Compound & System & Method & Remark & Result \\
\hline
cleavage of the Si-N bond in Si(NH₂)₃-NH₂ (Si3N4 cluster model) by aqueous HF in the presence of HCl & extra explicit H2O: 3, etchant: 1 mol/L, preassociated, mechanism: associative, path: alternative to lowest found & r2SCAN-D4/SMD//B3LYP-D4 & this method missed its lab check; ωB97M-V's Si-N barriers are far below those from measured etch rates & Gibbs energy barrier at 25 °C (largest rise from the reactants or any minimum reached first) 43.9 kJ/mol \\
reaction Ru(EtCp)2* + O* → Ru(cyclo[C(CHCH3)CHCHCHCH])(EtCp)* + OH* on Ru(10-11) & - & RPBE//rev-vdW-DF2 & a lower path, on which other bonds change too, may exist; the barrier may be too low, as DFT didn't follow the whole path & activation barrier from the separately adsorbed reactants 1.74 eV \\